Calculated properties

HSE06 predicts that a V_O–NH complex near the o-HfO₂(100)/a-SiO₂ interface (in o-HfO₂, 0.7 Å away from interface 1) (remark: one site in one model; a lower state of another sort isn't counted; the passivant doesn't stay bonded at the defect; its depth differs with its charge; not checked against measurements) has a free-radical NH binding energy (positive for binding), total charge +2 unchanged of 2.06 eV.